Simulation summary

AlSbO4 (P3121) (+1.5% biaxial strain in the (0001) plane) was studied in GGA-PBE, where its ΔE vs. the undeformed cell equals 0.840 meV atom⁻¹ and its mean in-plane normal stress in the tension-positive convention equals 0.629 GPa. Within GGA-PBE, BaSrHf2O6 (P4/mmm) (-1% biaxial strain in the (001) plane) is found to have a ΔE vs. the undeformed cell of 3.683 meV atom⁻¹ and a mean in-plane normal stress in the tension-positive convention of -3.908 GPa. Within GFN1-xTB (tight binding), a sheet of SSeW (biaxial in-plane strain ε = -1%) is found to have a ΔE vs. the undeformed cell of 2.511 meV atom⁻¹ and an average in-plane stress σ_2D (+ tensile, − compressive) of -1.352 N/m. monoclinic GeN4Pb2Zr (Cm) (-3% (100) biaxial strain, out-of-plane dimension fixed) was studied in PET-MAD-S 1.6 (machine-learned potential), where its ΔE vs. the undeformed cell equals 19.41 meV atom⁻¹ and its mean in-plane normal stress in the tension-positive convention equals -6.752 GPa. β-Sn (I41/amd) (-3% biaxial strain in the (001) plane) was studied in CHGNet 0.3.0 (machine-learned potential), where its ΔE vs. the undeformed cell equals 3.389 meV atom⁻¹ and its mean in-plane normal stress in the tension-positive convention equals -0.496 GPa. β-MnO2 (P4_2/mnm) (ε_biax = -1.2% in the (001) plane) was studied in MACE-MPA-0 (machine-learned potential), where its ΔE vs. the undeformed cell equals 2.478 meV atom⁻¹ and its mean in-plane normal stress in the tension-positive convention equals -3.508 GPa. orthorhombic O5Ta2 (Cmmm) (under uniaxial strain of +3% in the [001] direction) was studied in RPBE, where its ΔE vs. the undeformed cell equals 24.24 meV atom⁻¹ and its uniaxial stress σ (positive in tension) equals 17.55 GPa. KAgAlF5 (Pmmm) (+1.12% shear strain between [001] and [100]) was studied in GGA-PBEsol, where its ΔE vs. the undeformed cell equals 0.079 meV atom⁻¹ and its shear component of the stress tensor equals 0.151 GPa. rhombohedral ordered Ge0.2Si0.8 (R3m) (under uniaxial strain of -1.5% in the [11-20] direction) was studied in Tersoff (force field), where its ΔE vs. the undeformed cell equals 2.029 meV atom⁻¹ and its uniaxial stress σ (positive in tension) equals -2.097 GPa. rhombohedral Al4C3 (ε_biax = +1.5% in the (0001) plane) was studied in r²SCAN, where its ΔE vs. the undeformed cell equals 6.864 meV atom⁻¹ and its mean in-plane normal stress in the tension-positive convention equals 6.367 GPa. trigonal ordered Cd0.5Zn0.5S0.5Se0.5 (P3m1) (+1% (0001) biaxial strain, out-of-plane dimension fixed) was studied in Stillinger-Weber (force field), where its ΔE vs. the undeformed cell equals 2.386 meV atom⁻¹ and its mean in-plane normal stress in the tension-positive convention equals 1.591 GPa. orthorhombic ordered Sn0.5Si0.5O2 (Cmmm) (under uniaxial strain of -0.8% in the [100] direction) was studied in PBE+D3, where its ΔE vs. the undeformed cell equals 0.780 meV atom⁻¹ and its uniaxial stress σ (positive in tension) equals -3.033 GPa. Within PET-OMat-S (machine-learned potential), orthorhombic Co3Ni2Si10 (Immm) (uniaxial [100] strain of +2.4%, laterally clamped) is found to have a ΔE vs. the undeformed cell of 5.003 meV atom⁻¹ and a uniaxial stress σ (positive in tension) of 4.993 GPa. monoclinic ordered Ta1.5Nb0.5O5 (Pm) (ε_biax = -1% in the (001) plane) was studied in GGA-PBEsol, where its ΔE vs. the undeformed cell equals 3.812 meV atom⁻¹ and its mean in-plane normal stress in the tension-positive convention equals -4.292 GPa. orthorhombic ordered Hf0.5Ti0.5WO4 (Cmmm) (under uniaxial strain of +0.5% in the [001] direction) was studied in SevenNet-l3i5 (machine-learned potential) (remark: doubtful: it relaxed to a cell whose proportions differ from the given one's by over 8%), where its ΔE vs. the undeformed cell equals 0.215 meV atom⁻¹ and its uniaxial stress σ (positive in tension) equals 1.147 GPa. rhombohedral ordered NiGe0.25Si0.75 (R3) (ε_biax = +0.5% in the (0001) plane) was studied in SevenNet-l3i5 (machine-learned potential), where its ΔE vs. the undeformed cell equals 0.230 meV atom⁻¹ and its mean in-plane normal stress in the tension-positive convention equals 0.605 GPa.